Simulation summary

A Rh-on-Ni substitution in orthorhombic BaNiO2 in Cmcm (on 1 of 8 sublattice sites) was studied in r²SCAN+rVV10, where its total spin magnetic moment of the cell equals 1 μ_B and its maximum spin magnetic moment on a single atom equals 0.410 μ_B.